Computed values

formula & symmetry & method & remark & formation energy [eV/atom] \\
\hline
GeIr3Nb3Si2Sn & No. 6 & rev-vdW-DF2 & - & -0.3 \\
FeMnNb2 & No. 123 & LAK & doubtful: it includes the strain energy of another functional's geometry & 0.3 \\
BCoNi & No. 69 & DFT (PBEsol) & - & -0.3 \\
CuO3Sn & No. 155 & RPBE & doubtful: it includes the strain energy of another functional's geometry & -0.8 \\